crystal  system  theory  remark  pseudocubic lattice parameter, shortest axis [Å]  second-longest pseudocubic lattice parameter [Å]  maximum pseudocubic lattice parameter [Å]
P42/nmc Hf0.5Zr0.5O2 containing 3.12 cation% Ca, compensating O vacancies on 1.56% and further uncompensated O vacancies on 1.56% of the O sites  stress-free, one quasi-random Zr16Hf15CaO62 cell  DFT-PBEsol  not checked against measurements  5.064  5.069  5.158